Simulation summary

Compound & Space group & System & Method & Remark & Result \\
\hline
ScPd6Sb & P4/mmm & As_Sb, 1 out of 4 & DFT-PBEsol & - & density of states within about 0.4 eV of the Fermi level 0.458 states/eV per atom \\
MgInSnBi & P4mm & - & PET-MAD-S 1.6 (machine-learned potential) & - & volume 26.5 Å³/atom \\
CoRh4 & I4/m & - & HSE12s & - & net moment 1.21 μB/atom \\
MnNi2Al3 & - & slab cut parallel to the (110) plane, approx. thickness 8 Å, Zn instead of the outermost Al & HSEsol & - & calculated band gap 0.00 eV \\
I & Cmcm & neutral I_i, relative to the pure elements, supercell of 32 atoms & SCAN & doubtful: it includes the strain energy of another functional's geometry & defect formation energy 1.67 eV \\
Cd6Zn2SSe7 & P3m1 & - & DFT-HSE06 & - & calculated widest gap near the Fermi level 1.606 eV; calculated gap between filled and empty levels 1.606 eV \\
SnGe2 & Pmm2 & - & DFT-r2SCAN & - & lattice constant a 4.217 Å; lattice constant b 4.230 Å; lattice constant c 18.03 Å \\
FeSi-type RuSi & P213 & Pt substituting for Si, 1 in 16 & DFT-HSE06 & doubtful: it includes the strain energy of another functional's geometry & substitution energy 3.75 eV \\